Simulation summary

zincblende InP (F-43m), (V_P–Si_In) defect complex, charge +1, spin 1/2, about Cs symmetry, nucleus: P with 4 In at 2.54 to 2.59 Å, 6.62 Å from the atom with the most spin, mean of 2 alike
functional: PBEsol on HSE06 geometries
remark: the isotropic part lacks core polarization; in a test radical the isotropic part was over 25% off the all-electron value
isotropic ³¹P hyperfine coupling constant: 53.2 MHz
³¹P anisotropic hyperfine coupling constant b (A∥ = a + 2b): 5.43 MHz